Simulation summary

At the r2SCAN level, Br4Cd3F2 (space group I4/mmm) shows a calculated energy band gap of 2.55 eV.